First-principles data

| Crystal | Symmetry | System | experimental value | Theory | Result |
|---|---|---|---|---|---|
| hexagonal AuZnGa(101̄0) slab | P6̄2m, no. 189 | 12.5 Å thick film | - | r2SCAN | γ_surf 0.90 J m-2 |
| rhombohedral YAgF₄ | R3̄m, no. 166 | neutral Vac_{F} center (1-fold site), calculated in a cell of 24 atoms | - | PBE | total magnetic moment per cell 0.969 Bohr magnetons; maximum local spin moment 0.113 Bohr magnetons |
| HfTiSi2 | Pmc21 | - | - | rev-vdW-DF2 | density of states N(E) averaged over approximately E_F ± 0.4 eV 0.373 states/eV per atom |
| orthorhombic ordered Mg₀.₅Zn₀.₅O(100) slab | Cmmm, no. 65 | 11.6 Å thick film | - | PBEsol | workfunction 5.98 eV |
| monoclinic TaSnS₄ | P2/m, no. 10 | - | - | rev-vdW-DF2 | ΔH_f -0.80 eV per atom |
| hexagonal Mg₄AsBr₄Cl | P6̄, no. 174 | - | - | PBEsol | V/N 27.5 Å³/atom |
| orthorhombic BiPO₄ | Cmcm, no. 63 | - | BiPO4 (monoclinic, P21/c): formation enthalpy = -1173 kJ/mol | MACE-MPA-0 (machine-learned potential) | ΔH_f -2.14 eV per atom |
| orthorhombic LaGaO₃(001) slab | Pnma, no. 62 | 11.0 Å thick film | - | MACE-MPA-0 (machine-learned potential) | γ_surf 1.10 J m-2 |
| orthorhombic Ta₂O₅(010) slab | Cmmm, no. 65 | 13.0 Å thick film | - | PBEsol | ionization potential 5.64 eV |
| HfNbC2 | P4/mmm | - | - | PBE | density of states N(E) averaged over approximately E_F ± 0.4 eV 0.276 states/eV per atom |
| hexagonal ZrSiC₂ | P6₃mc, no. 186 | - | - | HSE06@PBE | calculated VBM–CBM gap 1.60 eV |
| β-MgPd3 | Pm-3m | Ce substituting for Mg, 11.1% Ce | - | LDA | density of states N(E) averaged over approximately E_F ± 0.4 eV 0.824 states/eV per atom |